DFT results

Al3B [R-3m]
functional: r2SCAN
crystallographic density D_x: 2.53 g/cm3
decomposition energy (negative if stable): 267 meV atom⁻¹
cohesive energy of the solid: 4.00 eV/atom
total DOS at the Fermi energy: 0.32 per eV per atom

Co3Ag3Sb4 [P1]
functional: r²SCAN+rVV10
crystallographic density D_x: 9.15 g/cm3
decomposition energy (negative if stable): 95 meV atom⁻¹
cohesive energy of the solid: 3.55 eV/atom
total DOS at the Fermi energy: 0.39 per eV per atom

Ca8Ti5Re3O24 [P-1]
functional: r²SCAN+U
crystallographic density D_x: 5.47 g/cm3
decomposition energy (negative if stable): 15 meV atom⁻¹

Mn2IrGa [I-4m2]
functional: r2SCAN
crystallographic density D_x: 11.12 g/cm3
decomposition energy (negative if stable): -71 meV atom⁻¹
cohesive energy of the solid: 4.57 eV/atom
total DOS at the Fermi energy: 0.36 per eV per atom

Ga2HfO3 [P2_1/c]
functional: r2SCAN
crystallographic density D_x: 7.19 g/cm3
decomposition energy (negative if stable): 59 meV atom⁻¹
cohesive energy of the solid: 5.86 eV/atom
total DOS at the Fermi energy: 0.05 per eV per atom

FeBSe3 [P-3m1]
functional: r²SCAN+rVV10
crystallographic density D_x: 5.62 g/cm3
decomposition energy (negative if stable): 174 meV atom⁻¹
cohesive energy of the solid: 3.99 eV/atom
total DOS at the Fermi energy: 0.30 per eV per atom

Co2Sn2Ge [Cmcm]
functional: r2SCAN
crystallographic density D_x: 7.89 g/cm3
decomposition energy (negative if stable): 184 meV atom⁻¹
cohesive energy of the solid: 3.83 eV/atom
total DOS at the Fermi energy: 0.79 per eV per atom

V2AgZn4Ga [P4/mmm]
functional: r²SCAN+rVV10
crystallographic density D_x: 7.79 g/cm3
decomposition energy (negative if stable): 77 meV atom⁻¹
cohesive energy of the solid: 2.91 eV/atom
total DOS at the Fermi energy: 0.35 per eV per atom

Cu2ZrO3 [P-1]
functional: r2SCAN
crystallographic density D_x: 5.54 g/cm3
decomposition energy (negative if stable): 61 meV atom⁻¹
cohesive energy of the solid: 5.73 eV/atom

Co2GaTaS6 [I-4m2]
functional: r²SCAN+rVV10
crystallographic density D_x: 5.46 g/cm3
decomposition energy (negative if stable): 53 meV atom⁻¹
cohesive energy of the solid: 4.76 eV/atom
total DOS at the Fermi energy: 0.17 per eV per atom

Mn3Si2O9 [Cm]
functional: r²SCAN+U+rVV10
crystallographic density D_x: 3.82 g/cm3
decomposition energy (negative if stable): 80 meV atom⁻¹

Lu2SnO4 [R-3]
functional: r²SCAN+rVV10
crystallographic density D_x: 7.98 g/cm3
decomposition energy (negative if stable): 74 meV atom⁻¹
cohesive energy of the solid: 6.59 eV/atom

YBiIrO5 [P2_1/c]
functional: r²SCAN+rVV10
crystallographic density D_x: 9.06 g/cm3
cohesive energy of the solid: 5.47 eV/atom

LiV3Se4 [P-43m]
functional: r2SCAN
crystallographic density D_x: 4.17 g/cm3
decomposition energy (negative if stable): 252 meV atom⁻¹
cohesive energy of the solid: 4.08 eV/atom
total DOS at the Fermi energy: 0.25 per eV per atom

antimony arsenide [C2/m]
functional: r²SCAN+rVV10
crystallographic density D_x: 5.97 g/cm3
decomposition energy (negative if stable): 27 meV atom⁻¹
cohesive energy of the solid: 2.90 eV/atom
total DOS at the Fermi energy: 0.05 per eV per atom
measured: SbAs (hexagonal, R-3m): density = 6 g/cm³ (298 K)

Au2RuMoO6 [Pm]
functional: r2SCAN
crystallographic density D_x: 7.27 g/cm3
decomposition energy (negative if stable): 127 meV atom⁻¹
cohesive energy of the solid: 4.66 eV/atom
total DOS at the Fermi energy: 0.24 per eV per atom